DFT results

## trigonal InZn6Sr2 (P-3m1)
DFT (LDA) results
electronic DOS in a window of about ±0.4 eV centered on the Fermi energy: 0.456 states/eV per atom

## tetragonal Pd5ScAs (P4/mmm), Al on the As site, 1 of 4 replaced
optB88-vdW results
electronic DOS in a window of about ±0.4 eV centered on the Fermi energy: 0.217 states/eV per atom